SbAsSe3 in Pnma was studied in the single-layer tool (HSE06, on r2SCAN+D4's structure), where its band gap of a free layer in HSE06 equals 1.32 eV.